Crystal	Space group	System	Method	Result
CrZrTaC3	Imm2	(010) surface, 8.9 Å film	r²SCAN+rVV10	density of electronic states g(E) within roughly 0.2 eV on either side of the Fermi level 0.321 states/eV per atom; spin polarization P close to the Fermi level 45.00 %; largest local magnetic moment (spin contribution) 2.395 Bohr magnetons
RhPd4Ni4	-	(100) film, about 8 Å thick (on the ordered crystal's own axes), with Pt for the outermost Ni	r²SCAN	density of electronic states g(E) within roughly 0.2 eV on either side of the Fermi level 0.909 states/eV per atom; spin polarization P close to the Fermi level -53.67 %; largest local magnetic moment (spin contribution) 1.263 Bohr magnetons
La<sub>3</sub>IrPt (110) surface	No. 12	8.2 Å thick	PBEsol	density of electronic states g(E) within roughly 0.2 eV on either side of the Fermi level 0.918 states/eV per atom
Ca2MgPd2	Immm	(010) surface, 11.7 Å film	SCAN+rVV10	density of electronic states g(E) within roughly 0.2 eV on either side of the Fermi level 0.463 states/eV per atom
Pt<sub>3</sub>Ga	-	(101) film, thickness ~9 Å, Pd replacing the outermost Pt atoms	r²SCAN	density of electronic states g(E) within roughly 0.2 eV on either side of the Fermi level 0.644 states/eV per atom
TaMoN<sub>2</sub>	No. 187	-	optB88-vdW	density of electronic states g(E) within roughly 0.2 eV on either side of the Fermi level 0.378 states/eV per atom
ordered Hf<sub>0.5</sub>Zr<sub>0.5</sub>Ag	-	(110) film, thickness ~7 Å, Ti replacing the outermost Zr atoms	HSE06	density of electronic states g(E) within roughly 0.2 eV on either side of the Fermi level 0.496 states/eV per atom; spin polarization P close to the Fermi level 7.82 %; largest local magnetic moment (spin contribution) 1.449 Bohr magnetons
ordered Ta<sub>0.25</sub>Nb<sub>0.75</sub>O<sub>2</sub> (001) surface	No. 71	10.5 Å thick	r²SCAN	density of electronic states g(E) within roughly 0.2 eV on either side of the Fermi level 0.428 states/eV per atom